Q: What does r2SCAN give for Zr3B2C2 in No. 166?
A: The V/N is 11.9 Å³ per atom.

Q: What does r²SCAN+D4 give for HfSeS in No. 156?
A: The total magnetic moment per atom is 0.00 Bohr magnetons per atom.

Q: What does r2SCAN give for Ta2CoNiH3 in Cm?
A: The E_form is -0.13 eV/atom.

Task: estimate the r²SCAN+rVV10 result for BaCaNI in No. 166.
Answer: V/N 26.5 Å³ per atom

Task: estimate the r2SCAN result for LaPb in Pmmm.
Answer: calculated density 9.04 g/cm³, signed distance to the hull of all other phases (positive above) 59 meV per atom, cohesive energy E_c 4.11 eV/atom and DOS at E_F 0.56 per eV per atom

Task: estimate the r²SCAN+rVV10 result for Ag2InS2I in No. 36.
Answer: signed distance to the hull of all other phases (positive above) 13 meV per atom

Q: What does r²SCAN+rVV10 give for AcSbTe3Se in No. 129?
A: The ΔE for the lowest-energy site swap of two unlike atoms is -0.15 eV.

Task: estimate the r²SCAN+rVV10 result for chromium oxybromide in No. 59 (remark: the magnetic order is undecided).
Answer: maximum local magnetic moment 2.44 μB, saturation magnetization 0.67 T and energy gain of the FM state over the most stable alternative spin configuration 0.0 meV per magnetic atom

Task: estimate the r2SCAN result for LiGaTeS in No. 33.
Answer: E_form -0.95 eV/atom

Task: estimate the r2SCAN result for BaBeSiO4 in No. 146.
Answer: K_0 96 GPa

Q: What does r²SCAN+rVV10 give for Cs2LiRhF6 in No. 225?
A: The E_form is -2.67 eV/atom.

Q: What does rev-vdW-DF2 give for Li2ZrBr6 in P-31m?
A: The total magnetic moment per atom is 0.00 Bohr magnetons per atom.

Q: What does r²SCAN+rVV10 give for Tl5O2Br in No. 11 (spin-unpolarized)?
A: The calculated density is 9.30 g/cm³ and the cohesive energy E_c is 3.08 eV/atom.

Task: estimate the r²SCAN+rVV10 result for Ba2ZnSb2 in No. 72.
Answer: calculated density 5.46 g/cm³, signed distance to the hull of all other phases (positive above) -58 meV per atom and cohesive energy E_c 3.42 eV/atom

Task: estimate the r²SCAN with independent particles and HSE06's gap, where absorption reaches 1 per μm result for Cs2KLuF6 in No. 225 (gap: HSE06, wavelength: 589, thickness: 500).
Answer: absorption onset (α = 1 μm⁻¹) 8.78 eV

Q: What does r2SCAN give for MgBe2Cl6 in No. 12?
A: The electronic dielectric constant is 2.81.

Task: estimate the r²SCAN, from the Fermi surface result for shandite-type Pd3Pb2Se2.
Answer: ⟨ω_p⟩ 2.05 eV

Task: estimate the HSE06 result for CuAlSn2As4 in No. 82.
Answer: V/N 24.9 Å³ per atom

Task: estimate the r²SCAN+rVV10 result for RbSn2F3 in No. 164.
Answer: total magnetic moment per atom 0.00 Bohr magnetons per atom

Q: What does HSE06 give for RbK3Nb3SbO12 in No. 166?
A: The theoretical E_g^dir is 4.93 eV and the theoretical energy gap including spin-orbit interaction is 4.85 eV.

Task: estimate the r2SCAN result for RbBiS2 in No. 166.
Answer: static dielectric constant 50.2

Task: estimate the r2SCAN result for CsKSc2O4 in No. 6.
Answer: calculated density 4.50 g/cm³, signed distance to the hull of all other phases (positive above) 98 meV per atom and cohesive energy E_c 5.49 eV/atom

Task: estimate the r2SCAN result for LaTiO3F in No. 62 (remark: with a line 83% as strong at 196 cm⁻¹).
Answer: position of the strongest Raman peak between 120 and 400 cm⁻¹ 301 cm⁻¹

Q: What does r2SCAN give for LiMoSe2 in P-1?
A: The total magnetic moment per atom is 0.00 Bohr magnetons per atom.